Computed values

a regular Si-Si bond near the interface of SiO2 on Si0.75Ge0.25(001) strained to Si, 1.6 Å into the Si0.75Ge0.25 from interface 1 / r²SCAN (remark: one site in one model; shallow levels aren't counted) / equilibrium defect charge state across the full band gap of Si0.75Ge0.25 0.00 e